According to r2SCAN, rhombohedral Ac2SeH4 in R-3m (cell parameters taken from Ac2SH4) has an isotropic shear modulus μ (Hill approximation) of 42.36 GPa, an E_VRH of 107.2 GPa, an elastic modulus C11 of 150.6 GPa, an elastic modulus C12 of 47.44 GPa and an elastic modulus C13 of 37.81 GPa.
At the PET-OMat-S (machine-learned potential) level, tetragonal ReNi2Pd2Cu3 in P4mm shows an isotropic shear modulus μ (Hill approximation) of 54.31 GPa, an E_VRH of 148.0 GPa, an elastic modulus C11 of 236.6 GPa, an elastic modulus C12 of 129.1 GPa, an elastic modulus C13 of 170.0 GPa and an elastic modulus C33 of 205.2 GPa.
At the optPBE-vdW level, rock-salt CaO in Fm-3m shows an isotropic shear modulus μ (Hill approximation) of 76.40 GPa, an E_VRH of 185.4 GPa, an elastic modulus C11 of 213.9 GPa, an elastic modulus C12 of 54.98 GPa and an elastic modulus C44 of 74.40 GPa. Measurements on it find a shear modulus of 81 GPa, a Young's modulus of 181 GPa (polycrystal, 273 K), a C11 of 223 GPa (NaCl type, single crystal, 298 K, adiabatic), a C12 of 59 GPa (NaCl type, single crystal, 298 K) and a C44 of 80.32 GPa (rock salt, 298 K, sound velocities).
At the PET-OMat-S+D3(BJ) (machine-learned potential) level, Sr3ZnS4 in P4/mmm shows an isotropic shear modulus μ (Hill approximation) of 32.13 GPa, an E_VRH of 80.43 GPa, an elastic modulus C11 of 91.48 GPa, an elastic modulus C12 of 41.47 GPa, an elastic modulus C13 of 24.58 GPa and an elastic modulus C33 of 122.3 GPa.
According to rev-vdW-DF2, MgVI4 in P2/m has an isotropic shear modulus μ (Hill approximation) of 11.50 GPa, an E_VRH of 28.83 GPa, a maximum spin magnetic moment on a single atom of 2.604 μ_B and a Poisson's ratio (Hill) of 0.254.
According to PET-OMat-S (machine-learned potential), monoclinic Cd2Hf3O8 in C2/m has an isotropic shear modulus μ (Hill approximation) of 35.40 GPa, an E_VRH of 96.28 GPa, a Poisson's ratio (Hill) of 0.360, a longitudinal wave speed cL in a polycrystal of 4.519 km s⁻¹, a vt (polycrystal) of 2.115 km s⁻¹ and a Debye temperature from elastic wave velocities of 291.8 K.
According to MACE-MPA-0 (machine-learned potential), hexagonal Y2Co6Al3B in P-6m2 has an isotropic shear modulus μ (Hill approximation) of 61.21 GPa, an E_VRH of 157.0 GPa, an elastic modulus C11 of 180.9 GPa, an elastic modulus C12 of 66.03 GPa, an elastic modulus C13 of 94.52 GPa and an elastic modulus C33 of 230.6 GPa.
At the PET-MAD-S 1.6 (machine-learned potential) level, hexagonal Ta4AuC2As in P-6m2 shows an isotropic shear modulus μ (Hill approximation) of 92.10 GPa, an E_VRH of 240.2 GPa, an elastic modulus C11 of 307.8 GPa, an elastic modulus C12 of 114.5 GPa, an elastic modulus C13 of 173.3 GPa and an elastic modulus C33 of 310.6 GPa.
At the PET-OMat-S (machine-learned potential) level, tetragonal PdPt4Ni3 in I4/mmm shows an isotropic shear modulus μ (Hill approximation) of 74.59 GPa, an E_VRH of 199.9 GPa, an elastic modulus C11 of 286.5 GPa, an elastic modulus C12 of 182.6 GPa, an elastic modulus C13 of 171.1 GPa and an elastic modulus C33 of 255.6 GPa.
At the PET-OMAD-S (machine-learned potential) level, Li4B4TeSSe6 in P1 shows an isotropic shear modulus μ (Hill approximation) of 27.61 GPa, an E_VRH of 70.50 GPa, a Poisson's ratio (Hill) of 0.277, a longitudinal wave speed cL in a polycrystal of 4.630 km s⁻¹, a vt (polycrystal) of 2.573 km s⁻¹ and a Debye temperature from elastic wave velocities of 328.4 K.
At the EAM (force field) level, Ti2PtAl3 in Cmmm (remark: doubtful: it relaxed to a cell whose proportions differ from the given one's by over 8%) shows an isotropic shear modulus μ (Hill approximation) of 29.89 GPa, an E_VRH of 82.13 GPa, a Poisson's ratio (Hill) of 0.374, a longitudinal wave speed cL in a polycrystal of 4.873 km s⁻¹, a vt (polycrystal) of 2.188 km s⁻¹ and a Debye temperature from elastic wave velocities of 288.8 K.
According to r²SCAN+D3(BJ), TaWSn2S8 in P3m1 (on the lattice of TaWV2S8) (remark: doubtful: the result may have an error that comes from the set-up or the analysis) has an isotropic shear modulus μ (Hill approximation) of 28.41 GPa, an E_VRH of 76.36 GPa, an elastic modulus C13 of 22.69 GPa and an elastic modulus C44 of 3.41 GPa.
According to PET-OMat-S (machine-learned potential), tetragonal FeGa4 in P4/mmm has an isotropic shear modulus μ (Hill approximation) of 12.02 GPa, an E_VRH of 34.29 GPa, a maximum zone-centre vibrational frequency of the computational cell of 254.4 cm-1 and a Poisson's ratio (Hill) of 0.426.
According to EAM (force field), CoNi3Ag2 in P3m1 has an isotropic shear modulus μ (Hill approximation) of 40.37 GPa, an E_VRH of 109.1 GPa, an elastic modulus C11 of 183.2 GPa, an elastic modulus C12 of 92.28 GPa, an elastic modulus C13 of 83.40 GPa and an elastic modulus C33 of 221.3 GPa.
According to r2SCAN, LuSF in P4/nmm has an isotropic shear modulus μ (Hill approximation) of 64.97 GPa, an E_VRH of 165.4 GPa, an elastic modulus C11 of 202.8 GPa, an elastic modulus C12 of 84.95 GPa and an elastic modulus C13 of 81.55 GPa.
At the SevenNet-l3i5 (machine-learned potential) level, Mn3Co4Si in P4/mmm (remark: doubtful: it relaxed to a cell whose proportions differ from the given one's by over 8%) shows an isotropic shear modulus μ (Hill approximation) of 76.05 GPa, an E_VRH of 197.2 GPa, an elastic modulus C11 of 243.8 GPa, an elastic modulus C12 of 71.13 GPa, an elastic modulus C13 of 167.1 GPa and an elastic modulus C33 of 216.5 GPa.
According to rVV10, monoclinic CAsF5N2OTe2 in P21/c has an isotropic shear modulus μ (Hill approximation) of 6.17 GPa, an E_VRH of 16.74 GPa and a Poisson's ratio (Hill) of 0.356.
According to Stillinger-Weber (force field), trigonal Cd3Zn3S2Se4 in P3m1 has an isotropic shear modulus μ (Hill approximation) of 34.21 GPa, an E_VRH of 87.43 GPa, an elastic modulus C11 of 116.0 GPa, an elastic modulus C12 of 44.76 GPa, an elastic modulus C13 of 38.53 GPa and an elastic modulus C33 of 115.2 GPa.
According to r2SCAN, triclinic AlSe2 in P1 has an isotropic shear modulus μ (Hill approximation) of 16.53 GPa, an E_VRH of 40.01 GPa, a Poisson's ratio (Hill) of 0.210, a longitudinal wave speed cL in a polycrystal of 3.365 km s⁻¹ and a vt (polycrystal) of 2.038 km s⁻¹.
At the MACE-MPA-0 (machine-learned potential) level, LaCr7O12 in Im-3 shows an isotropic shear modulus μ (Hill approximation) of 85.06 GPa, an E_VRH of 224.1 GPa, an elastic modulus C11 of 336.3 GPa, an elastic modulus C12 of 139.0 GPa, an elastic modulus C44 of 77.02 GPa and a Poisson's ratio (Hill) of 0.318.
According to PET-MAD-S 1.6+D3(BJ) (machine-learned potential), orthorhombic ZnHg2Te3 in Cmc21 has an isotropic shear modulus μ (Hill approximation) of 16.07 GPa, an E_VRH of 42.99 GPa, a Poisson's ratio (Hill) of 0.338, a longitudinal wave speed cL in a polycrystal of 3.005 km s⁻¹, a vt (polycrystal) of 1.486 km s⁻¹ and a Debye temperature from elastic wave velocities of 155.9 K.
According to CHGNet 0.3.0 (machine-learned potential), In2NbVO8 in P2 has an isotropic shear modulus μ (Hill approximation) of 28.57 GPa, an E_VRH of 79.58 GPa, a Poisson's ratio (Hill) of 0.393, a longitudinal wave speed cL in a polycrystal of 5.306 km s⁻¹, a vt (polycrystal) of 2.232 km s⁻¹ and a Debye temperature from elastic wave velocities of 327.3 K.
At the MACE-MPA-0 (machine-learned potential) level, Ru3Co3Ni in I4mm shows an isotropic shear modulus μ (Hill approximation) of 123.5 GPa, an E_VRH of 314.6 GPa, a Poisson's ratio (Hill) of 0.273, a longitudinal wave speed cL in a polycrystal of 6.178 km s⁻¹, a vt (polycrystal) of 3.452 km s⁻¹ and a Debye temperature from elastic wave velocities of 495.3 K.
According to PBEsol, cubic Cs2PF6 in Fm-3m has an isotropic shear modulus μ (Hill approximation) of 6.07 GPa, an E_VRH of 16.29 GPa, an elastic modulus C11 of 25.11 GPa, an elastic modulus C12 of 13.31 GPa, an elastic modulus C44 of 6.18 GPa and a Poisson's ratio (Hill) of 0.343.